compound	system	method	remark	minimum bond distance r_min(Hf–O) [Å]	longest Hf–O bond length [Å]	bond length between surface Hf and adsorbate O [Å]
surface-hydroxylated m-HfO2(-111) (2.3 OH_t and 2.3 OH_br per nm²)	surface Hf atom (bonded to 6 O, and to O of the adsorbate; 1.8 Å below the adsorbate-free surface's top heavy atom; one of 2 alike) beside the adsorbed product of the step OH* + MeSO3H → O3SMe* + H2O, adsorbate coverage of 0.76 per nm²	r²SCAN+rVV10	the product may have lower forms	2.06	2.25	2.24